Calculated properties

SrZn2Bi2 (I4/mmm) by HSE06 -> calculated fundamental gap including spin–orbit effects 0.00 eV